Computed values

We ran rev-vdW-DF2 on Pt(111) with adsorbed CH3NCH2 (remark: this method missed its lab check on binding energies) and found that its harmonic ΔG_ads at 200 °C, 10 Pa is -0.21 eV, its harmonic ΔG_ads at 300 °C, 10 Pa is 0.07 eV and its harmonic ΔG_ads at 400 °C, 10 Pa is 0.35 eV. When CpH* on Al-terminated NiAl(100) is calculated with RPBE//rev-vdW-DF2 (remark: the same calculation in rev-vdW-DF2 missed its lab check on binding energies), the harmonic ΔG_ads at 200 °C, 10 Pa is -0.20 eV, the harmonic ΔG_ads at 300 °C, 10 Pa is 0.09 eV and the harmonic ΔG_ads at 400 °C, 10 Pa is 0.39 eV. When CpH adsorbed on Al-terminated D023-ZrAl3(110) is calculated with r2SCAN+rVV10//rev-vdW-DF2 (remark: the same calculation in rev-vdW-DF2 missed its lab check on binding energies), the harmonic ΔG_ads at 200 °C, 10 Pa is 0.10 eV, the harmonic ΔG_ads at 300 °C, 10 Pa is 0.37 eV and the harmonic ΔG_ads at 400 °C, 10 Pa is 0.63 eV. We ran r2SCAN+rVV10//rev-vdW-DF2 on AlH2(EtCp) adsorbed on Al/Ru-terminated RuAl(110) (remark: the same calculation in rev-vdW-DF2 missed its lab check on binding energies; an adsorbate's ring lies on the surface, and has nearly left its metal; the slab's lower magnetic state isn't used) and found that its harmonic ΔG_ads at 200 °C, 10 Pa is -3.46 eV, its harmonic ΔG_ads at 300 °C, 10 Pa is -3.14 eV and its harmonic ΔG_ads at 400 °C, 10 Pa is -2.83 eV.